First-principles data

VZn<sub>2</sub>CdGa<sub>3</sub> (C2/m)
functional: PET-MAD-S 1.6 (machine-learned potential)
shear modulus (Hill average): 46.93 GPa
Young's modulus (Hill average): 119.6 GPa
highest zone-centre vibration of the computed cell: 267.7 cm⁻¹
Poisson's ratio (Hill average): 0.274
longitudinal speed of sound in a polycrystal: 4.592 km/s
transverse speed of sound in a polycrystal: 2.563 km/s

CaPbSn<sub>2</sub>O<sub>6</sub> (Amm2)
functional: DFT (PBEsol)
shear modulus (Hill average): 36.20 GPa
Young's modulus (Hill average): 94.93 GPa
Poisson's ratio (Hill average): 0.311

BaCa<sub>7</sub>Pb<sub>16</sub> (Pm)
functional: PET-MAD-S 1.6 (machine-learned potential)
shear modulus (Hill average): 8.97 GPa
Young's modulus (Hill average): 24.74 GPa
highest zone-centre vibration of the computed cell: 169.6 cm⁻¹
Poisson's ratio (Hill average): 0.379
longitudinal speed of sound in a polycrystal: 2.376 km/s
transverse speed of sound in a polycrystal: 1.049 km/s

MnPdNiGa (I-4m2)
functional: PET-OMat-S (machine-learned potential)
shear modulus (Hill average): 49.94 GPa
Young's modulus (Hill average): 133.5 GPa
elastic constant C11: 171.1 GPa
elastic constant C12: 102.5 GPa
elastic constant C13: 125.7 GPa
elastic constant C33: 178.7 GPa

Ti<sub>2</sub>CoNiPt<sub>4</sub>Al<sub>4</sub> (Cm)
functional: DFT (PBEsol)
shear modulus (Hill average): 76.95 GPa
Young's modulus (Hill average): 203.5 GPa
highest zone-centre vibration of the computed cell: 400.6 cm⁻¹
energy of mixing from TiCoPt2Al2 and TiNiPt2Al2 in the Amm2 structure: -0.172 meV/atom
Poisson's ratio (Hill average): 0.322
longitudinal speed of sound in a polycrystal: 5.175 km/s

V<sub>16</sub>ON (Cmmm)
functional: PET-OMAD-S (machine-learned potential)
shear modulus (Hill average): 57.41 GPa
Young's modulus (Hill average): 156.8 GPa
highest zone-centre vibration of the computed cell: 710.7 cm⁻¹
energy of mixing from V8O and V8N in the P42/mnm structure: -0.032 meV/atom
Poisson's ratio (Hill average): 0.365
longitudinal speed of sound in a polycrystal: 6.497 km/s

LaLuO<sub>3</sub> (R-3)
functional: r2SCAN meta-GGA
shear modulus (Hill average): 50.21 GPa
Young's modulus (Hill average): 133.6 GPa
elastic constant C11: 238.5 GPa
elastic constant C12: 128.8 GPa
elastic constant C13: 88.75 GPa
elastic constant C33: 147.2 GPa

WMoSe<sub>2</sub>Te<sub>2</sub> (C2/m)
functional: SevenNet-l3i5+D3(BJ) (machine-learned potential)
shear modulus (Hill average): 16.99 GPa
Young's modulus (Hill average): 46.03 GPa
Poisson's ratio (Hill average): 0.354

CoRh3Sb8 (P1)
functional: PET-OMat-S (machine-learned potential)
shear modulus (Hill average): 52.81 GPa
Young's modulus (Hill average): 135.1 GPa
highest zone-centre vibration of the computed cell: 233.6 cm⁻¹
energy of mixing from RhSb2 and CoSb2 in the P21/c structure: 4.295 meV/atom
Poisson's ratio (Hill average): 0.279
longitudinal speed of sound in a polycrystal: 4.518 km/s

PbGe3STe3 (Cm)
functional: PET-OMat-S (machine-learned potential)
shear modulus (Hill average): 11.93 GPa
Young's modulus (Hill average): 31.43 GPa
highest zone-centre vibration of the computed cell: 204.2 cm⁻¹
Poisson's ratio (Hill average): 0.318
longitudinal speed of sound in a polycrystal: 2.712 km/s
transverse speed of sound in a polycrystal: 1.401 km/s

CoPtNi<sub>2</sub> (I-4m2)
functional: EAM (force field)
shear modulus (Hill average): 62.83 GPa
Young's modulus (Hill average): 170.7 GPa
elastic constant C11: 243.0 GPa
elastic constant C12: 177.9 GPa
elastic constant C13: 179.3 GPa
elastic constant C33: 251.0 GPa

RuNiGeSi (P21)
functional: SevenNet-0 (machine-learned potential)
shear modulus (Hill average): 26.46 GPa
Young's modulus (Hill average): 73.88 GPa
Poisson's ratio (Hill average): 0.396
longitudinal speed of sound in a polycrystal: 4.366 km/s
transverse speed of sound in a polycrystal: 1.810 km/s
elastic Debye temperature: 256.8 K